First-principles data

Crystal & Case & Theory & Remark & Result \\
\hline
pristine Rh(111) & band of the symmetric Rh-F stretch of F bonded to three Rh (one mode per cell) at the reacting site after the step MoF6 → MoF5* + F*, lateral cell size 1.0 nm² & DFT (PBEsol) & the product may have lower forms & avg. bond length (stretching bonds) 2.210 Å \\
a-InZnO (In:Zn = 1:2) & O atom (bonded to 1 In and 3 Zn; 3.60 Å from the defect) at an O vacancy with one H 2.6 Å away (charge -1; as H on metal; the missing O was bonded to 2 In and 1 Zn; the metals nearest to the vacant site are Zn at 1.7 Å, In at 1.7 Å, In at 1.9 Å, In at 3.2 Å and Zn at 3.7 Å) & r2SCAN meta-GGA & such values missed their lab check; a learned potential made the glass; metals trap two of the electrons, and in HSE06 such forms are almost never as stable as charge +1 & ¹⁷O quadrupole coupling C_Q (eQV_zz/h) 2.33 MHz; asymmetry parameter of the nuclear quadrupole interaction 0.38 \\
otherwise clean GaN(10-10) & reaction CH3* + H* → CH4(g) (recombinative desorption) at two top atoms that face each other across a trough (Ga-CH3 and N-H), 1.32 nm² cell & r2SCAN+rVV10 & - & ΔE_ZPE of activation -0.14 eV; difference in zero-point energy between the separated products and the reactant state (products minus reactant) -0.07 eV \\
amorphous Ga-Zn oxide (Ga:Zn = 5:1) & O atom (bonded to 3 Ga; 3.94 Å from the defect) at an O vacancy holding two H (charge 0; as two H on metals; the missing O was bonded to 3 Ga; nearest metals Ga at 1.7 Å, Ga at 1.9 Å, Ga at 2.0 Å, Ga at 3.2 Å and Zn at 3.2 Å) & LAK on r2SCAN geometries & such values missed their lab check; a learned potential made the glass; includes a lasting rearrangement of the glass & ¹⁷O quadrupole coupling C_Q (eQV_zz/h) 4.40 MHz \\